Simulation summary

Task: estimate the r2SCAN result for K2PdBr2F2 (space group Cm).
Answer: magnetic moment 0.00 μB per atom

Task: estimate the PBEsol, harmonic result for Ca5Ga3 (space group I4/mcm).
Answer: lowest optical phonon at Γ (negative if imaginary) by PBEsol 62 cm⁻¹, highest phonon at Γ without the LO shift by PBEsol 214 cm⁻¹, lowest phonon among the waves that double the cell (negative if imaginary) by PBEsol 32 cm⁻¹, most imaginary phonon (negative, or 0 if there is none) by PBEsol 0 cm⁻¹, top of the phonon spectrum by PBEsol 216 cm⁻¹ and mean phonon frequency by PBEsol 125 cm⁻¹

Q: What does r2SCAN give for AlAsO4 (space group I-4)?
A: The formation energy is -2.16 eV per atom.
Experiment gives AlAsO4 (P3121) a formation enthalpy of -1431.1 kJ/mol, or -2.4721 eV/atom (298.15 K).

Q: What does r2SCAN give for Zr2BN (space group Cmcm)?
A: The rise of pressure for each kelvin at fixed volume and 300 K by r2SCAN is 3.51 MPa/K.

Q: What does PBEsol give for Ca3Tb2Si3O12 (space group Ia-3d) (remark: without LO-TO splitting)?
A: The highest zone-center phonon is 953 cm⁻¹.

Q: What does r2SCAN give for Ti2MoPdCd (space group I4mm)?
A: The volume is 16.5 Å³ per atom.

Q: What does r2SCAN give for NaCaAlF6 (space group P312)?
A: The magnetic moment is 0.00 μB per atom.

Task: estimate the r2SCAN+rVV10 with independent particles and HSE06's gap result for KCuTe (space group P63/mmc).
Answer: electronic permittivity by independent particles 6.16, spread of the onset of absorption between polarisations 1.78 eV, limiting solar efficiency of a film 500 nm thick 26.8 % and absorption coefficient at 589 nm 4.27 per μm